{"formula": "N2PaSbTh", "sg": "I4mm, #107", "xc": "DFT (r2SCAN)", "volume per atom [Å³ per atom]": 20.3}
{"formula": "SrZnF6 (strontium zinc fluoride)", "sg": "P-1, #2", "xc": "DFT (r2SCAN)", "formation enthalpy [eV/atom]": -2.48}
{"formula": "Ti2At3Cl3", "sg": "P-62m", "xc": "hybrid DFT (HSE06)", "largest magnitude of the magnetisation integrated over one Ti-centred atomic sphere [Bohr magnetons]": 0.72}
{"formula": "Br2Na5S4Ta", "sg": "Amm2, #38", "xc": "r2SCAN+rVV10", "electron effective mass [m_0]": 1.60}